BaSrGa4Te8 in No. 21 / PBEsol (remark: doubtful: the gap is so narrow that the bands may be inverted) / CBM effective mass: 0.21 m_e
Ti8V3CrIr4 in Pm-3m / SOGGA11 / N(E) within ~0.4 eV of EF: 1.260 states/eV per atom / largest atomic spin magnetic moment: 0.000 μB
Co3PtPd2, (100) film, about 11 Å thick (on the ordered crystal's own axes), with Ir for the outermost Pd / r2SCAN / WF: 5.05 eV
SnPt2Se6 in No. 162 / MVS / CBM effective mass: 0.60 m_e
Y2Pd4Sn (10-11) in No. 166, 7.7 Å thick layer / PBEsol / surface formation energy: 1.38 J m-2
Li2Sb in No. 190, arsenic at the antimony position (11-fold site), 1-in-12 replacement / LDA / theoretical E_LUMO − E_HOMO: 0.000 eV
MgNiO3 (100) in No. 62, 5.1 Å thick layer / r²SCAN+rVV10 / E_vac − E_VBM: 6.40 eV
PbGe2F6 in C2/m, (010) surface, 10.4 Å film / r2SCAN / E_vac − E_VBM: 6.22 eV